First-principles data

DFT (r2SCAN) run on tetragonal TiAl (titanium monoaluminide) in P4/mmm, freestanding (111) thin film (t = 1.39 nm), indices of the four-atom cell, 6 atomic layers (remark: this method missed its lab check on elements' work functions; magnetic here, unlike the bulk, perhaps spuriously) finished: Φ = 4.36 eV
rev-vdW-DF2 run on SiH3 adsorbed on Pt(111) finished: shortest adsorbate-to-substrate Si–Pt bond distance = 2.34 Å, r(Si–H) within the adsorbate = 1.50 Å
r2SCAN+rVV10 run on polar orthorhombic (Pca21) Hf0.5Zr0.5O2, clamped to the polar phase's (101) plane at 0% biaxial strain, in its own lowest orientation, one quasi-random Hf16Zr16O64 cell (remark: not checked against measurements) finished: total energy difference with respect to the Pca2_1 ferroelectric film = 0.0 meV per formula unit
LC-ωPBE run on a Ge dangling bond (backed by two Ge and one Si) near the interface of SiO2 on relaxed Si0.25Ge0.75(001), 0.5 Å into the Si0.25Ge0.75 from interface 2, total charge 0, reaction: Ge• + H2O → Ge-OH + H (remark: one path at one site in one model; the released atom ends up bonded, not free; an end point may not be fully relaxed; not checked against measurements) finished: initial-state energy, E_IS, with the lone neutral dangling bond and H₂O in the gas phase as the energy zero = -0.05 eV
collision-limit rate theory on ωB97M-V//ωB97X-D3(BJ) run on MoH₃Cl₂ + BH₃ → MoH₄Cl + BH₂Cl (gas-phase ligand exchange) (remark: not checked against measurements; no saddle was found, and the real rate may be far lower; the pair may lose H2 instead) finished: upper bound on log₁₀(k_∞/k_coll) at 100 °C = -6.8, upper bound on log₁₀(k_∞/k_coll) at 200 °C = -5.2, upper bound on log₁₀(k_∞/k_coll) at 300 °C = -4.2, upper bound on log₁₀(k_∞/k_coll) at 400 °C = -3.5
r2SCAN-D4//ωB97X-D3(BJ) run on precursor complex in the gas-phase ligand metathesis of RhF₆ with SiH₃N(CH₃)₂ yielding Rh(N(CH₃)₂)F₅ and SiH₃F, quartet (remark: not checked against measurements) finished: ΔH_298 with respect to the isolated reactants = -182.0 kJ mol⁻¹
r2SCAN+rVV10//rev-vdW-DF2 run on reaction Ni(EtCp)2* → Ni(cyclo[C(CHCH3)CHCHCHCH])(EtCp)* + H* on Al/Ni-terminated NiAl(110) precovered with 7.3 CH3 per nm², 1.64 nm² cell (remark: the same calculation in rev-vdW-DF2 missed its lab check on clean surfaces' barriers) finished: E_TS − E_IS, with the adsorbed reactant as initial state = 1.40 eV, apparent activation barrier, referenced to the gas-phase reactant = 0.56 eV, change in apparent activation energy relative to the clean surface, both measured from the gas phase = 0.47 eV
transition-state theory on RPBE//r2SCAN+rVV10 run on hydroxylated monoclinic ZrO2(-111), with 4.5 bridging OH per nm², reaction O-Zr(OMe)3* + H2O → O-Zr(OH)(OMe)2* + MeOH (co-reactant's ligand exchange; following O-H* + Zr(OMe)4 → O-Zr(OMe)3* + MeOH; the grafted Zr is bonded to two O of the surface), 1.33 nm² cell (remark: r2SCAN+rVV10 missed its lab check on barriers; a higher saddle may lie on the way; the barrier may be largely the molecule's release from another site) finished: log10 of the reaction rate per free site (s⁻¹) from the gas phase at 1 Torr and 200 °C = -1.6, log10 of the reaction rate per free site (s⁻¹) from the gas phase at 1 Torr and 300 °C = -1.0, log10 of the reaction rate per free site (s⁻¹) from the gas phase at 1 Torr and 400 °C = -0.5, common logarithm of the rate coefficient in s⁻¹ for reaction from the adsorbed state at T = 100 °C = 2.9, common logarithm of the rate coefficient in s⁻¹ for reaction from the adsorbed state at T = 200 °C = 5.0, common logarithm of the rate coefficient in s⁻¹ for reaction from the adsorbed state at T = 300 °C = 6.3
PBEsol ΔSCF on r2SCAN+rVV10 geometries run on uncovered (111) face of aluminum, Cl atom (in AlCl2; bonded to Al, and to Al of the surface) of the adsorbed product of the step AlCl3 → AlCl2* + Cl*, coverage 0.91 per nm² (remark: its lab check passed, but had no case like this; the product may have lower forms) finished: Cl 2p3/2 BE (vs. E_F, one-point calibration to experiment) = 199.16 eV
rev-vdW-DF2 run on the reaction SiBr2I2* → SiBrI2* + Br* on Mo/Si-terminated tetragonal MoSi2(110) (remark: this method missed its lab check; the barrier may be too low, as DFT didn't follow the whole path) finished: E_TS − E_IS, with the adsorbed reactant as initial state = 0.24 eV, apparent activation barrier, referenced to the gas-phase reactant = -2.74 eV
r2SCAN-D4//ωB97X-D3(BJ) run on the reactant complex of the gas-phase oxidative addition RhCl(CO)2 + HF → RhHClF(CO)2, singlet (remark: not checked against measurements) finished: ΔH_298 with respect to the isolated reactants = -80.6 kJ mol⁻¹
hybrid DFT (HSE06) run on C_Si near the 4H-SiC(1-100)/SiO₂ interface, 0.3 Å into the 4H-SiC from interface 2, at a site bonded to 3 C + 1 O (remark: one site in one model; this method missed its lab check) finished: C-13 isotropic hyperfine constant (A_iso) on the maximum-spin atom, charge state -1 = 143.4 MHz
rev-vdW-DF2 run on SiCl₄ adsorbed on Si-terminated PtSi(011) (b < a < c) precovered with 17.7 Pt nm⁻², 1.58 nm² cell finished: net adsorbate charge (Bader partitioning of the electron density) = 0.07 e, adsorbate-induced work function change = -0.48 eV, highest harmonic wavenumber of the adsorbate = 594 cm-1
RPBE on rescaled r2SCAN geometries run on cubic Nb₃Al (triniobium aluminide) in Pm-3n, freestanding (100) thin film (t = 1.76 nm), 13 atomic layers, both faces Al/Nb-terminated, 300 K, current along the less conductive in-plane <100> axis (remark: not checked against measurements; functionals differ widely on its moments) finished: conductance per unit width in the ballistic limit (Fermi energy shifted by -0.2 eV) = 10.3 G₀/nm, conductance per unit width in the ballistic limit (Fermi energy shifted by -0.1 eV) = 9.91 G₀/nm, conductance per unit width in the ballistic limit (Fermi energy shifted by +0.1 eV) = 9.25 G₀/nm, conductance per unit width in the ballistic limit (Fermi energy shifted by +0.2 eV) = 10.2 G₀/nm
DD-r2SCAN run on ZrSiO4 in I41/amd, interstitial H, net spin 1 μB at charge 0 and 0 μB at charge -1, in a metastable form at charge 0 (remark: one charge is never the lowest (negative U); such values missed their lab check) finished: E_em for electron capture at q = 0 (vertical, if radiative) = 0.88 eV, vertical photoionisation energy for electron release from charge state -1 = 5.66 eV, vertical photoluminescence energy for hole capture at charge -1 = 2.02 eV, optical ionization energy (vertical) for hole detrapping from charge 0 = 6.80 eV
rev-vdW-DF2 run on the reaction Cu(Me-amd)* → Cu* + Me-amd* on Al-terminated θ-CuAl2(001) precovered with 2.7 CH3CH(CH2)CH3 per nm², 1.46 nm² cell, Me-amd: N,N'-dimethylacetamidinate (remark: this method missed its lab check on clean surfaces' barriers; the surface itself rearranges; the saddle has no imaginary mode on a rigid slab; the search may have missed a lower arrangement of the layer) finished: E_TS − E_IS, with the adsorbed reactant as initial state = 0.07 eV
HSE06 ΔSCF on r2SCAN+rVV10 geometries run on (001)-oriented anatase TiO₂ after surface hydroxylation (4.7 × 10¹⁴ terminal OH groups/cm²), F atom (bonded to B; one of 3 alike) of intact adsorbed BF3, coverage 0.78 per nm² (remark: its lab check passed, but had no case like this; the real surface's full reconstruction is left out) finished: F 1s binding energy (referenced to the vacuum level of the adsorbate-free surface, calibrated to one measured line) = 691.07 eV
LC-ωPBE-D3(BJ)/SMD//B3LYP-D4 with no outer waters run on the aqueous conversion of [RuO2(C4H4O6)(H2O)] (trigonal bipyramidal, triplet, ligand bound by 1 alcohol O and 1 carboxyl O, protonated at alcohol O and carboxyl O) to [RuO2(C4H4O6)(H2O)2] (octahedral, triplet, ligand bound by 1 alcohol O and 1 carboxyl O, protonated at alcohol O and carboxyl O), balanced by liquid water; ligand, in any protonation state: L-tartrate (remark: not checked against measurements) finished: ΔG⦵ at 25 °C = 26.2 kJ mol⁻¹
r2SCAN+rVV10 run on a shorted capacitor of polar (Pca21) Hf0.5Zr0.5O2 (001) between O-ended RuO2(100) electrodes, 10 cation planes thick, ordered alloy, rutile RuO2 strained to fit the film, abrupt single-domain model, polarization counted from cubic fluorite (remark: not checked against measurements) finished: minimum principal strain of the electrode matched to the film (tensile positive) = -4.0 %, maximum principal strain of the electrode matched to the film (tensile positive) = -1.3 %
hybrid DFT (HSE06) run on Si (elemental silicon), Pt_Si-Al_Si associate, net spin 1 μB at charge 0 and 0 μB at charge -1 (remark: the spin is unsure; from an extrapolated curve; such barriers missed their lab check, and real ones can be far lower) finished: classical barrier to electron trapping by the defect in charge state 0, from configuration-coordinate curves = 0.17 eV
HSE06 on r2SCAN geometries run on SnO₂ (P42/mnm) doped on the Sn site at an atomic ratio Se/(Se+Sn) of 4.17% (1.1×10²¹ cm⁻³), periodic array of neutral dopants, at the undoped r2SCAN lattice, no spin-orbit coupling (remark: not checked against measurements) finished: Se p level centre in the conduction band, measured from the valence-band maximum = 5.62 eV, bottom of the Se p level in the conduction band (above the valence band edge) = 5.53 eV, top of the Se p level in the conduction band above the valence band edge = 5.74 eV, Se p-level occupancy in the conduction band = 0.0 %, share on Se of the Se p level in the conduction band = 43 %
r2SCAN+rVV10 run on Zn-doped antipolar orthorhombic Pbca Hf₀.₅Zr₀.₅O₂ with 3.12% Zn on the cation sites and 1.56% charge-compensating O vacancies on the O sites, clamped to the polar phase's (001) plane at +2% biaxial strain, in its own lowest orientation, one quasi-random Zr16Hf15ZnO63 cell finished: effective coordination number of O = 3.4, average length of bonds to O = 2.148 Å
DFT (r2SCAN) run on Ta interstitial in a-Ni₅₀Zr₅₀, relaxed from the largest voids, mean over sites (remark: a learned potential made the glass) finished: net Bader charge on Ta in the relaxed resting position = 0.09 e, atomic volume of Ta at its relaxed site from Bader analysis = 19.8 Å³, atomic magnetic moment of Ta at a local energy minimum = 0 μ_B, distance from Ta to its nearest neighbor at rest = 2.48 Å
r2SCAN+rVV10 run on initially bare NiSi(010), in the setting Pnma, whose b is the shortest axis, after adsorbing 21.3 O per nm², 1.13 nm² cell (remark: a rebuilt layer, which a real surface needn't reach; from a provisional projection; the starting surface has a lower form) finished: average ICOHP of the intact Si–Ni back bonds before surface modification (lifted surface Si bonded to 2 added O) = -1.99 eV, ⟨ICOHP⟩ of intact Si–Ni back bonds after modification (lifted surface Si carrying 2 added O) = -2.74 eV